Relaxed structures from a DFT study of interstitial Li at the C core of the basal 90° Shockley partial in SiC (P63mc)

They can include metastable forms and reference structures, such as a clean host or a free molecule. Learned potentials proposed many of the starting structures, and made any amorphous part.

The defect in the dipole's cell (C448LiSi448, charge -1), relaxed in r2SCAN:
897
Lattice="19.5527 -20.1928 -1.5565 17.7566 20.1928 1.5522 0 0 12.3107" pbc="T T T"
Si 8.801 -2.327 -0.079
C 17.586 -17.97 -0.013
Si 19.387 -17.358 -0.01
C 19.469 -15.46 -0.011
Si 15.948 -14.794 -0.011
Si 21.263 -14.845 -0.013
C 15.976 -12.902 -0.012
C 21.295 -12.936 -0.013
Si 14.212 -12.267 -0.012
Si 19.523 -12.297 -0.012
Si 24.868 -12.324 -0.018
C 14.206 -10.392 -0.013
C 19.527 -10.402 -0.013
C 24.873 -10.408 -0.014
Si 12.43 -9.774 -0.013
Si 17.748 -9.766 -0.013
Si 23.09 -9.766 -0.013
Si 28.439 -9.762 -0.014
C 12.407 -7.898 -0.018
C 17.722 -7.872 -0.014
C 23.078 -7.853 -0.012
C 28.441 -7.833 -0.009
Si 8.877 -7.329 -0.026
Si 14.165 -7.263 -0.017
Si 19.491 -7.244 -0.013
Si 24.859 -7.204 -0.01
Si 30.233 -7.205 -0.016
C 8.869 -5.477 -0.045
C 14.117 -5.382 -0.02
C 19.436 -5.353 -0.014
C 24.828 -5.291 -0.006
C 30.253 -5.289 -0.021
Si 5.378 -4.823 0.011
Si 10.602 -4.801 -0.029
Si 15.864 -4.736 -0.017
Si 21.201 -4.71 -0.014
Si 32.073 -4.69 -0.01
Si 26.616 -4.621 0.029
C 5.424 -2.96 0.043
C 10.56 -2.918 -0.037
C 15.757 -2.844 -0.018
C 21.088 -2.814 -0.018
C 32.15 -2.785 -0.016
Si 3.693 -2.283 0.025
Si 13.962 -2.228 -0.023
Si 19.267 -2.198 -0.015
Si 24.643 -2.119 0.008
Si 30.367 -2.107 -0.029
C 3.627 -0.506 0.038
C 13.746 -0.343 -0.024
C 19.066 -0.312 -0.013
C 35.982 -0.312 -0.003
C 26.561 -2.686 0.089
Si 6.949 0.146 0.098
Si 27.173 0.539 0.367
C 8.02 -3.064 1.449
Si 9.382 0.227 1.403
Si 25.085 0.534 1.398
C 20.244 -17.989 1.535
C 22.143 -15.49 1.525
C 16.816 -15.432 1.527
Si 23.946 -14.88 1.52
Si 18.598 -14.815 1.526
C 23.97 -12.959 1.521
C 13.332 -12.876 1.528
C 18.631 -12.917 1.526
Si 16.864 -12.28 1.526
Si 22.192 -12.312 1.524
C 11.552 -10.4 1.527
C 16.863 -10.395 1.525
C 22.198 -10.406 1.526
C 27.546 -10.412 1.524
Si 9.775 -9.795 1.527
Si 15.086 -9.767 1.525
Si 20.415 -9.77 1.526
Si 25.765 -9.763 1.525
C 9.761 -7.929 1.518
C 15.06 -7.881 1.521
C 20.393 -7.867 1.526
C 25.762 -7.838 1.528
Si 11.518 -7.293 1.518
Si 16.822 -7.251 1.523
Si 22.169 -7.232 1.527
Si 27.548 -7.191 1.534
C 6.236 -5.479 1.541
C 11.487 -5.421 1.511
C 16.767 -5.365 1.522
C 22.119 -5.336 1.527
C 27.553 -5.271 1.545
Si 8.001 -4.889 1.493
Si 13.225 -4.761 1.518
Si 18.523 -4.725 1.523
Si 23.891 -4.681 1.53
Si 29.379 -4.657 1.532
C 13.142 -2.871 1.519
C 18.408 -2.831 1.522
C 23.777 -2.785 1.531
C 29.447 -2.759 1.532
Si 11.362 -2.271 1.51
Si 16.6 -2.211 1.523
Si 21.941 -2.178 1.526
Si 33.104 -2.175 1.529
C 11.153 -0.385 1.542
C 16.385 -0.325 1.532
C 21.701 -0.295 1.523
C 33.344 -0.282 1.502
Si 14.554 0.294 1.542
Si 19.904 0.327 1.529
Si 35.148 0.33 1.528
Si 29.922 0.397 1.524
C 3.404 2.146 1.534
C 9.023 2.126 1.496
C 14.404 2.188 1.535
C 19.741 2.219 1.533
C 24.92 2.386 1.548
Si 5.273 2.742 1.546
Si 10.797 2.779 1.526
Si 16.173 2.825 1.534
Si 21.483 2.864 1.534
Si 31.864 2.896 1.544
C 5.289 4.662 1.53
C 10.724 4.68 1.53
C 16.089 4.716 1.536
C 21.411 4.747 1.542
C 31.928 4.784 1.543
Si 7.093 5.297 1.512
Si 12.5 5.33 1.534
Si 17.856 5.356 1.538
Si 28.435 5.464 1.548
C 7.097 7.223 1.528
C 12.464 7.238 1.537
C 17.811 7.249 1.542
C 23.128 7.281 1.549
C 28.433 7.329 1.544
Si 10.674 7.864 1.539
Si 16.027 7.872 1.541
Si 21.351 7.884 1.545
C 10.667 9.779 1.543
C 16.012 9.764 1.544
C 21.332 9.758 1.545
C 26.648 9.783 1.543
Si 14.235 10.406 1.545
Si 19.56 10.39 1.545
Si 24.871 10.389 1.545
C 14.247 12.309 1.548
C 19.563 12.274 1.548
C 24.864 12.254 1.545
Si 16.035 12.926 1.549
Si 21.338 12.888 1.549
C 2.839 -2.922 1.58
Si 6.328 -2.368 1.574
Si 27.657 -2.093 1.606
C 1.255 -0.333 1.597
Si 3.083 0.229 1.552
C 30.087 2.291 1.558
Si 26.671 2.994 1.6
C 26.675 4.849 1.573
Si 23.159 5.404 1.55
Si 26.658 7.923 1.55
C 16.081 14.817 1.552
C 21.362 14.758 1.555
Si 17.878 15.438 1.555
C 17.979 17.33 1.562
Si 16.238 17.987 1.555
C 28.152 -0.238 1.737
C 6.827 -0.551 1.888
C 8.304 -0.562 2.652
C 8.871 -5.484 3.045
Si 8.794 -2.378 2.966
Si 24.684 -2.123 3.04
C 24.418 -0.239 2.995
C 30.81 -0.248 3.015
Si 22.564 0.358 3.041
Si 7.973 2.725 3.015
C 7.978 4.646 3.043
C 17.579 -17.964 3.067
Si 19.381 -17.347 3.069
C 19.465 -15.452 3.067
Si 15.959 -14.78 3.067
Si 21.261 -14.841 3.065
C 15.983 -12.893 3.066
C 21.295 -12.933 3.064
Si 14.215 -12.269 3.068
Si 19.522 -12.296 3.065
Si 24.867 -12.326 3.06
C 14.209 -10.394 3.065
C 19.526 -10.401 3.065
C 24.873 -10.409 3.064
Si 12.432 -9.779 3.062
Si 17.746 -9.767 3.065
Si 23.09 -9.767 3.065
Si 28.438 -9.763 3.066
C 12.411 -7.907 3.054
C 17.719 -7.873 3.063
C 23.078 -7.853 3.065
C 28.441 -7.833 3.074
Si 8.879 -7.338 3.06
Si 14.168 -7.27 3.058
Si 19.489 -7.245 3.064
Si 24.859 -7.206 3.067
Si 30.232 -7.206 3.076
C 14.123 -5.392 3.053
C 19.433 -5.354 3.063
C 24.83 -5.295 3.066
C 30.255 -5.29 3.084
Si 5.392 -4.828 3.087
Si 10.607 -4.818 3.051
Si 15.866 -4.739 3.06
Si 21.198 -4.712 3.064
Si 32.079 -4.697 3.075
Si 26.619 -4.624 3.074
C 5.466 -2.952 3.119
C 10.568 -2.93 3.053
C 15.762 -2.846 3.061
C 21.08 -2.819 3.062
C 32.168 -2.803 3.08
C 26.569 -2.691 3.077
Si 3.756 -2.27 3.092
Si 13.967 -2.238 3.065
Si 19.263 -2.2 3.061
Si 30.404 -2.111 3.07
C 3.957 -0.373 3.102
C 13.706 -0.356 3.112
C 19.053 -0.316 3.056
C 35.959 -0.306 3.091
Si 0.461 0.311 3.114
Si 17.252 0.313 3.061
Si 32.554 0.361 3.053
C 6.103 2.116 3.097
C 11.697 2.134 3.086
C 17.089 2.206 3.067
C 22.368 2.244 3.075
C 32.714 2.257 3.076
C 27.533 2.381 3.146
Si 2.521 2.798 3.08
Si 13.48 2.791 3.08
Si 18.842 2.843 3.069
Si 24.082 2.929 3.098
Si 34.494 2.869 3.076
Si 29.283 3.003 3.092
C 13.402 4.69 3.075
C 18.758 4.729 3.076
C 24.043 4.8 3.099
C 29.308 4.856 3.083
Si 9.783 5.286 3.066
Si 15.178 5.34 3.077
Si 20.515 5.372 3.08
Si 25.793 5.448 3.107
Si 31.079 5.442 3.082
C 9.775 7.214 3.074
C 15.137 7.242 3.08
C 20.474 7.259 3.083
C 25.779 7.313 3.092
Si 7.991 7.858 3.073
Si 13.348 7.866 3.08
Si 18.694 7.876 3.081
Si 24.003 7.905 3.087
Si 29.317 7.928 3.083
C 13.339 9.771 3.083
C 18.676 9.76 3.084
C 23.988 9.769 3.084
Si 11.559 10.423 3.082
Si 16.902 10.397 3.083
Si 22.213 10.384 3.085
C 11.567 12.345 3.086
C 16.911 12.29 3.087
C 22.21 12.257 3.088
Si 18.691 12.907 3.089
Si 23.981 12.859 3.087
Si 13.364 12.952 3.085
C 18.73 14.788 3.096
C 13.401 14.85 3.087
Si 20.514 15.403 3.105
Si 15.211 15.464 3.09
C 15.309 17.361 3.093
Si 18.88 17.965 3.112
Si 5.76 0.225 3.17
Si 11.835 0.234 3.151
Si 27.876 0.567 3.441
Si 8.319 0.201 4.387
C 8.042 -3.017 4.546
Si 29.965 0.545 4.472
C 8.817 2.077 4.541
C 20.239 -17.986 4.608
C 22.136 -15.477 4.607
C 16.814 -15.432 4.606
Si 23.939 -14.866 4.606
Si 18.597 -14.814 4.608
C 23.967 -12.951 4.602
C 13.33 -12.883 4.607
C 18.632 -12.916 4.606
Si 16.865 -12.28 4.606
Si 22.19 -12.31 4.604
C 11.555 -10.402 4.604
C 16.863 -10.395 4.605
C 22.197 -10.405 4.604
C 27.545 -10.414 4.602
Si 9.776 -9.803 4.605
Si 15.087 -9.767 4.603
Si 20.414 -9.768 4.604
Si 25.765 -9.763 4.604
C 9.765 -7.942 4.596
C 15.059 -7.882 4.6
C 20.394 -7.865 4.603
C 25.761 -7.837 4.607
Si 11.524 -7.312 4.592
Si 16.822 -7.253 4.601
Si 22.171 -7.23 4.604
Si 27.543 -7.183 4.612
C 6.246 -5.469 4.619
C 11.501 -5.449 4.583
C 16.768 -5.367 4.6
C 22.125 -5.331 4.603
C 27.53 -5.247 4.624
Si 8.008 -4.872 4.582
Si 13.24 -4.786 4.598
Si 18.524 -4.727 4.601
Si 23.902 -4.674 4.603
Si 29.333 -4.606 4.608
C 2.868 -2.879 4.638
C 13.176 -2.906 4.6
C 18.412 -2.834 4.601
C 23.81 -2.77 4.594
C 29.328 -2.631 4.604
Si 11.403 -2.357 4.619
Si 6.357 -2.302 4.649
Si 16.611 -2.214 4.6
Si 21.952 -2.176 4.594
Si 33.111 -2.175 4.611
C 1.341 -0.329 4.644
C 16.422 -0.328 4.601
C 21.703 -0.296 4.569
C 33.337 -0.282 4.611
Si 14.615 0.293 4.609
Si 19.905 0.326 4.585
Si 35.134 0.336 4.622
Si 25.125 0.385 4.596
C 3.384 2.171 4.637
C 14.426 2.187 4.605
C 19.738 2.218 4.605
C 24.967 2.284 4.629
C 30.146 2.394 4.62
Si 10.705 2.686 4.6
Si 5.222 2.763 4.646
Si 16.185 2.828 4.607
Si 21.477 2.864 4.61
Si 31.898 2.94 4.617
C 10.676 4.624 4.608
C 5.276 4.673 4.625
C 16.094 4.717 4.612
C 21.409 4.748 4.617
C 26.673 4.836 4.649
C 31.949 4.813 4.618
Si 7.082 5.287 4.601
Si 12.472 5.301 4.611
Si 17.859 5.357 4.615
Si 23.154 5.416 4.626
Si 28.435 5.453 4.631
C 7.094 7.217 4.61
C 12.45 7.22 4.615
C 17.813 7.25 4.619
C 23.125 7.288 4.625
C 28.434 7.321 4.624
Si 10.666 7.858 4.614
Si 16.027 7.872 4.618
Si 21.349 7.887 4.623
Si 26.66 7.92 4.628
C 10.664 9.775 4.619
C 16.012 9.765 4.621
C 21.331 9.76 4.624
C 26.649 9.779 4.62
Si 14.235 10.407 4.621
Si 19.56 10.392 4.623
Si 24.871 10.384 4.624
C 24.865 12.25 4.625
C 14.247 12.311 4.624
C 19.566 12.276 4.627
Si 16.036 12.928 4.625
Si 21.342 12.886 4.63
C 16.08 14.818 4.63
C 21.375 14.758 4.638
Si 17.875 15.442 4.634
C 17.971 17.335 4.646
Si 16.23 17.99 4.638
Si 27.379 -2.066 4.671
C 6.564 -0.405 4.748
Si 3.174 0.276 4.662
Si 26.677 2.975 4.674
C 11.021 -0.526 4.81
C 26.897 -0.233 4.797
C 9.482 -0.558 5.569
Si 8.963 -2.387 6.01
C 17.584 -17.966 6.141
Si 19.385 -17.349 6.149
C 19.468 -15.455 6.147
Si 15.949 -14.794 6.145
C 15.977 -12.902 6.144
C 21.296 -12.935 6.146
Si 14.213 -12.269 6.144
Si 19.523 -12.296 6.145
Si 24.867 -12.325 6.141
C 14.209 -10.394 6.143
C 19.526 -10.401 6.143
C 24.872 -10.409 6.143
Si 12.432 -9.781 6.144
Si 17.747 -9.766 6.143
Si 23.09 -9.767 6.143
Si 28.438 -9.762 6.14
C 12.41 -7.907 6.14
C 17.72 -7.872 6.141
C 23.077 -7.853 6.143
C 28.441 -7.833 6.146
Si 8.88 -7.349 6.134
Si 14.168 -7.273 6.142
Si 19.49 -7.244 6.142
Si 24.858 -7.205 6.145
Si 30.232 -7.205 6.138
C 8.883 -5.502 6.114
C 14.126 -5.396 6.141
C 19.436 -5.353 6.141
C 24.827 -5.291 6.149
C 30.252 -5.289 6.134
Si 10.636 -4.879 6.141
Si 15.871 -4.743 6.141
Si 21.201 -4.711 6.141
Si 32.071 -4.69 6.144
C 10.65 -3.05 6.146
C 15.777 -2.852 6.142
C 21.09 -2.815 6.136
C 32.145 -2.785 6.139
Si 13.991 -2.245 6.142
Si 19.271 -2.2 6.138
Si 30.363 -2.107 6.126
C 13.814 -0.356 6.147
C 19.077 -0.314 6.135
C 24.239 -0.264 6.098
C 35.987 -0.308 6.146
C 30.626 -0.214 6.078
Si 17.271 0.313 6.139
Si 22.497 0.348 6.121
Si 32.479 0.374 6.124
C 11.723 2.131 6.124
C 17.096 2.206 6.144
C 22.358 2.243 6.146
Si 7.978 2.712 6.122
Si 13.495 2.803 6.135
Si 18.847 2.842 6.147
C 7.981 4.639 6.14
C 13.407 4.696 6.146
Si 9.779 5.285 6.144
Si 15.182 5.344 6.149
Si 21.262 -14.843 6.151
Si 5.398 -4.813 6.157
Si 26.615 -4.621 6.184
C 5.477 -2.926 6.175
C 26.561 -2.686 6.244
Si 3.77 -2.249 6.181
Si 24.643 -2.119 6.163
C 4.032 -0.359 6.229
Si 12.016 0.236 6.178
Si 0.481 0.312 6.162
C 6.119 2.131 6.206
C 32.701 2.26 6.155
C 27.522 2.355 6.225
Si 2.503 2.817 6.171
Si 24.076 2.933 6.151
Si 34.489 2.869 6.158
Si 29.275 2.951 6.175
C 18.761 4.729 6.153
C 24.04 4.802 6.158
C 29.302 4.825 6.169
Si 20.517 5.372 6.157
Si 25.793 5.445 6.181
Si 31.073 5.43 6.16
C 9.773 7.213 6.151
C 15.139 7.244 6.155
C 20.475 7.258 6.161
C 25.779 7.312 6.169
Si 7.99 7.856 6.152
Si 13.348 7.864 6.152
Si 18.696 7.877 6.159
Si 24.003 7.902 6.165
Si 29.318 7.928 6.16
C 13.34 9.768 6.157
C 18.677 9.761 6.161
C 23.988 9.766 6.163
Si 11.561 10.417 6.158
Si 16.904 10.399 6.16
Si 22.215 10.385 6.163
C 11.572 12.333 6.163
C 16.915 12.294 6.164
C 22.215 12.259 6.166
Si 13.366 12.949 6.164
Si 18.696 12.913 6.165
Si 23.987 12.863 6.165
C 13.405 14.846 6.169
C 18.74 14.799 6.171
Si 20.527 15.42 6.174
Si 15.212 15.463 6.169
C 15.31 17.359 6.174
Si 18.893 17.969 6.181
Si 5.921 0.234 6.333
Si 27.173 0.539 6.523
Si 9.453 0.189 7.394
Si 8.014 -4.872 7.635
C 8.058 -3.026 7.555
Si 25.084 0.534 7.554
C 9.016 2.081 7.588
C 20.245 -17.993 7.69
C 22.143 -15.491 7.696
C 16.815 -15.433 7.683
Si 23.944 -14.87 7.687
Si 18.597 -14.816 7.685
C 23.968 -12.954 7.684
C 13.333 -12.876 7.684
C 18.631 -12.917 7.683
Si 16.865 -12.281 7.682
Si 22.191 -12.309 7.684
C 11.553 -10.4 7.685
C 16.864 -10.396 7.681
C 22.198 -10.405 7.683
C 27.547 -10.41 7.679
Si 9.774 -9.798 7.686
Si 15.087 -9.768 7.683
Si 20.414 -9.769 7.682
Si 25.766 -9.762 7.681
C 9.762 -7.934 7.681
C 15.061 -7.883 7.682
C 20.393 -7.867 7.681
C 25.762 -7.838 7.684
Si 11.525 -7.312 7.687
Si 16.823 -7.253 7.681
Si 22.169 -7.232 7.682
Si 27.548 -7.191 7.689
C 6.246 -5.465 7.687
C 11.503 -5.454 7.689
C 16.771 -5.368 7.681
C 22.119 -5.336 7.682
C 27.552 -5.271 7.701
Si 13.236 -4.774 7.681
Si 18.527 -4.727 7.68
Si 23.891 -4.681 7.685
Si 29.378 -4.656 7.687
C 2.854 -2.892 7.696
C 13.169 -2.885 7.683
C 18.419 -2.834 7.679
C 23.777 -2.785 7.687
C 29.445 -2.759 7.688
Si 6.362 -2.35 7.732
Si 11.397 -2.297 7.674
Si 16.618 -2.213 7.681
Si 21.941 -2.178 7.681
Si 33.1 -2.174 7.681
C 11.227 -0.405 7.702
C 1.304 -0.329 7.694
C 16.436 -0.327 7.681
C 21.702 -0.296 7.678
C 33.336 -0.281 7.65
Si 3.121 0.281 7.713
Si 14.635 0.299 7.686
Si 19.906 0.326 7.684
Si 35.136 0.334 7.67
Si 29.92 0.397 7.68
C 3.373 2.178 7.711
C 14.427 2.193 7.675
C 19.741 2.219 7.687
C 30.087 2.292 7.714
C 24.92 2.386 7.704
Si 5.215 2.775 7.723
Si 10.796 2.768 7.657
Si 16.187 2.831 7.681
Si 21.483 2.863 7.689
Si 31.864 2.897 7.7
C 5.272 4.683 7.704
C 10.716 4.671 7.678
C 16.096 4.721 7.687
C 21.411 4.747 7.697
C 26.675 4.849 7.728
C 31.929 4.784 7.699
Si 7.084 5.287 7.683
Si 12.496 5.327 7.686
Si 17.861 5.359 7.691
Si 23.16 5.403 7.705
Si 28.436 5.464 7.704
C 7.095 7.218 7.69
C 12.461 7.236 7.692
C 17.814 7.252 7.696
C 23.129 7.28 7.704
C 28.435 7.328 7.699
Si 10.669 7.859 7.69
Si 16.029 7.875 7.694
Si 21.352 7.885 7.7
Si 26.659 7.92 7.706
C 10.665 9.776 7.696
C 16.013 9.767 7.697
C 21.333 9.758 7.701
C 26.649 9.779 7.7
Si 14.236 10.406 7.696
Si 19.562 10.393 7.7
Si 24.871 10.383 7.701
C 24.865 12.247 7.701
C 14.248 12.31 7.701
C 19.569 12.279 7.703
Si 16.037 12.928 7.703
Si 21.345 12.893 7.704
C 16.082 14.819 7.706
C 21.38 14.77 7.708
Si 17.878 15.442 7.709
C 17.977 17.336 7.713
Si 16.236 17.99 7.708
Si 27.656 -2.093 7.762
Si 26.671 2.994 7.756
C 28.15 -0.238 7.894
C 6.765 -0.514 7.991
C 8.401 -0.532 8.743
Si 8.781 -2.358 9.107
C 17.581 -17.97 9.222
Si 19.382 -17.357 9.227
C 19.466 -15.459 9.225
Si 15.959 -14.781 9.223
Si 21.26 -14.843 9.226
C 15.983 -12.895 9.223
C 21.293 -12.934 9.222
Si 14.215 -12.27 9.224
Si 19.521 -12.296 9.223
Si 24.871 -12.326 9.218
C 14.209 -10.395 9.223
C 19.526 -10.402 9.221
C 24.875 -10.409 9.22
Si 12.433 -9.779 9.225
Si 17.746 -9.767 9.221
Si 23.091 -9.767 9.221
Si 28.439 -9.76 9.22
C 12.413 -7.908 9.224
C 17.72 -7.873 9.22
C 23.078 -7.853 9.221
C 28.441 -7.831 9.229
Si 8.874 -7.323 9.215
Si 14.168 -7.267 9.221
Si 19.49 -7.245 9.22
Si 24.859 -7.206 9.222
Si 30.233 -7.205 9.23
C 8.863 -5.463 9.2
C 14.125 -5.387 9.22
C 19.435 -5.354 9.22
C 24.83 -5.294 9.222
C 30.255 -5.289 9.239
Si 5.385 -4.829 9.234
Si 10.603 -4.811 9.207
Si 15.87 -4.738 9.22
Si 21.199 -4.712 9.22
Si 32.079 -4.697 9.23
Si 26.619 -4.624 9.229
C 5.451 -2.97 9.239
C 10.552 -2.929 9.193
C 15.774 -2.847 9.22
C 21.083 -2.819 9.219
C 32.169 -2.803 9.234
C 26.569 -2.691 9.232
Si 3.748 -2.269 9.233
Si 13.986 -2.228 9.22
Si 19.267 -2.2 9.22
Si 24.684 -2.123 9.196
Si 30.404 -2.111 9.225
C 3.916 -0.379 9.222
C 13.805 -0.341 9.224
C 19.06 -0.316 9.217
C 35.951 -0.308 9.214
C 24.417 -0.239 9.152
C 30.811 -0.248 9.17
Si 0.446 0.307 9.221
Si 11.995 0.271 9.218
Si 17.265 0.315 9.223
Si 22.563 0.357 9.198
Si 32.555 0.361 9.207
C 6.136 2.112 9.235
C 11.747 2.168 9.199
C 17.092 2.208 9.223
C 22.366 2.244 9.231
C 32.714 2.256 9.232
Si 8.021 2.662 9.161
Si 13.512 2.816 9.215
Si 18.844 2.844 9.225
Si 34.493 2.868 9.233
Si 29.283 3.003 9.248
C 7.999 4.616 9.2
C 13.42 4.709 9.223
C 18.76 4.731 9.23
C 29.308 4.856 9.238
Si 9.793 5.289 9.216
Si 15.19 5.351 9.227
Si 20.517 5.373 9.235
Si 31.079 5.442 9.238
C 9.777 7.217 9.228
C 15.143 7.25 9.232
C 20.475 7.259 9.238
C 25.779 7.313 9.249
Si 7.994 7.861 9.227
Si 13.354 7.873 9.231
Si 18.696 7.878 9.235
Si 24.003 7.904 9.244
Si 29.317 7.928 9.239
C 13.34 9.775 9.235
C 18.676 9.761 9.238
C 23.988 9.768 9.241
Si 11.56 10.424 9.234
Si 16.903 10.399 9.237
Si 22.214 10.386 9.24
C 11.566 12.346 9.239
C 16.914 12.293 9.241
C 22.215 12.26 9.241
Si 18.695 12.911 9.242
Si 23.986 12.866 9.239
Si 13.363 12.952 9.239
C 18.737 14.794 9.245
C 13.4 14.85 9.241
Si 20.522 15.414 9.247
Si 15.209 15.463 9.243
C 15.304 17.36 9.242
Si 18.885 17.967 9.25
C 27.533 2.381 9.302
Si 2.527 2.793 9.264
Si 24.081 2.929 9.254
C 24.043 4.8 9.255
Si 25.793 5.447 9.263
Si 5.763 0.211 9.384
Si 27.876 0.567 9.598
Si 9.188 0.211 10.519
Si 29.967 0.544 10.628
C 11.487 -5.419 10.748
Si 7.989 -4.832 10.736
C 7.989 -2.964 10.695
C 13.135 -2.866 10.746
Si 11.348 -2.257 10.726
C 11.095 -0.377 10.688
C 1.239 -0.348 10.747
C 21.702 -0.296 10.728
Si 19.903 0.327 10.747
C 9.004 2.114 10.683
Si 10.798 2.769 10.73
C 20.249 -18 10.762
C 22.143 -15.49 10.759
C 16.813 -15.436 10.762
Si 23.945 -14.875 10.76
Si 18.596 -14.818 10.763
C 23.969 -12.956 10.756
C 13.329 -12.883 10.763
C 18.63 -12.918 10.761
Si 16.864 -12.281 10.762
Si 22.191 -12.311 10.759
C 11.552 -10.399 10.761
C 16.863 -10.395 10.761
C 22.198 -10.406 10.759
C 27.547 -10.411 10.756
Si 9.775 -9.794 10.76
Si 15.087 -9.766 10.76
Si 20.416 -9.768 10.759
Si 25.767 -9.761 10.759
C 9.762 -7.93 10.751
C 15.061 -7.88 10.759
C 20.395 -7.865 10.759
C 25.762 -7.836 10.762
Si 11.518 -7.291 10.754
Si 16.823 -7.251 10.759
Si 22.172 -7.229 10.76
Si 27.544 -7.181 10.768
C 6.236 -5.462 10.773
C 16.769 -5.365 10.759
C 22.125 -5.33 10.759
C 27.53 -5.247 10.78
Si 13.223 -4.757 10.751
Si 18.524 -4.726 10.759
Si 23.903 -4.673 10.759
Si 29.334 -4.606 10.764
C 2.844 -2.919 10.762
C 18.412 -2.833 10.759
C 23.81 -2.77 10.75
C 29.329 -2.631 10.76
Si 6.247 -2.294 10.807
Si 16.612 -2.21 10.76
Si 21.952 -2.176 10.752
Si 33.115 -2.176 10.765
Si 27.379 -2.066 10.827
C 16.424 -0.324 10.765
C 33.344 -0.283 10.762
Si 3.044 0.177 10.778
Si 14.619 0.302 10.764
Si 35.144 0.33 10.772
Si 25.125 0.385 10.751
C 3.43 2.124 10.808
C 14.427 2.197 10.761
C 19.735 2.219 10.763
C 24.967 2.284 10.785
C 30.146 2.394 10.776
Si 5.316 2.779 10.768
Si 16.187 2.833 10.764
Si 21.476 2.864 10.767
Si 31.898 2.939 10.773
Si 26.677 2.976 10.83
C 5.3 4.676 10.785
C 10.722 4.675 10.755
C 16.097 4.722 10.767
C 21.408 4.749 10.773
C 26.672 4.836 10.805
C 31.948 4.812 10.775
Si 7.111 5.288 10.75
Si 12.502 5.33 10.761
Si 17.861 5.359 10.77
Si 23.153 5.416 10.782
Si 28.435 5.453 10.787
C 7.102 7.217 10.763
C 12.464 7.24 10.769
C 17.814 7.252 10.774
C 23.125 7.289 10.782
C 28.434 7.322 10.78
Si 10.675 7.866 10.766
Si 16.03 7.876 10.773
Si 21.349 7.888 10.778
Si 26.659 7.921 10.785
C 10.667 9.781 10.772
C 16.013 9.767 10.775
C 21.331 9.762 10.779
C 26.648 9.78 10.778
Si 14.236 10.409 10.775
Si 19.559 10.391 10.778
Si 24.871 10.389 10.779
C 14.247 12.312 10.778
C 19.564 12.275 10.781
C 24.864 12.256 10.779
Si 16.035 12.927 10.78
Si 21.34 12.885 10.78
C 16.079 14.817 10.781
C 21.37 14.753 10.78
Si 17.874 15.439 10.783
C 17.968 17.33 10.782
Si 16.228 17.988 10.781
C 6.199 -0.492 10.94
C 26.897 -0.234 10.952
Li 4.852 0.835 11.991
C 8.691 -0.437 12.161
C 30.633 -0.215 12.234
C 24.239 -0.264 12.254
Si 0.478 0.294 12.328
Si 11.921 0.27 12.271
Si 17.253 0.315 12.306
Si 22.498 0.348 12.278
Si 32.489 0.371 12.281
C 6.319 2.115 12.348
C 11.724 2.167 12.286
C 17.087 2.208 12.306
C 22.358 2.244 12.301
C 32.702 2.257 12.311
Si 2.52 2.795 12.321
Si 8.099 2.757 12.267
Si 13.498 2.81 12.297
Si 18.842 2.842 12.306
Si 24.076 2.934 12.307
Si 34.49 2.864 12.314
Si 29.275 2.951 12.33
C 8.032 4.666 12.285
C 13.414 4.706 12.303
C 18.759 4.729 12.31
C 24.04 4.802 12.313
C 29.301 4.824 12.324
Si 9.815 5.313 12.296
Si 15.187 5.347 12.306
Si 20.516 5.371 12.313
Si 25.793 5.446 12.336
Si 31.072 5.43 12.315
C 9.787 7.231 12.306
C 15.143 7.247 12.31
C 20.474 7.258 12.316
C 25.778 7.312 12.325
Si 7.997 7.862 12.304
Si 13.354 7.872 12.31
Si 18.695 7.876 12.315
Si 24.002 7.905 12.321
Si 29.317 7.93 12.316
C 13.342 9.773 12.314
C 18.675 9.759 12.317
C 23.988 9.769 12.318
Si 11.562 10.419 12.314
Si 16.901 10.397 12.316
Si 22.214 10.387 12.318
C 11.572 12.334 12.318
C 16.91 12.291 12.319
C 22.212 12.261 12.32
Si 13.366 12.949 12.32
Si 18.691 12.908 12.32
Si 23.984 12.871 12.32
C 13.407 14.847 12.323
C 18.73 14.789 12.322
Si 20.516 15.403 12.318
Si 15.214 15.462 12.323
C 15.315 17.359 12.326
Si 18.876 17.951 12.323
C 27.522 2.355 12.38
